First-principles data

Task: estimate the DFT (PBEsol) result for orthorhombic CuRh2Al4 (Cmmm).
Answer: bulk modulus B0 157 GPa

Task: estimate the mBEEF result for SrInGe (C2/m) (remark: doubtful: it includes the strain energy of another functional's geometry).
Answer: formation energy from the elements -0.50 eV atom⁻¹

Q: What does PET-OMat-S (machine-learned potential) give for PdCu4Sn (F-43m)?
A: The G_Hill is 29.68 GPa, the Hill-averaged Young's modulus is 82.24 GPa, the C11 is 151.6 GPa, the C12 is 103.5 GPa, the C44 is 34.15 GPa and the Voigt-Reuss-Hill Poisson ratio ν_VRH is 0.385.

Q: What does HSE06 hybrid DFT give for triclinic In4AlGaP2Sb4 (P1)?
A: The computed bandgap is 0.77 eV.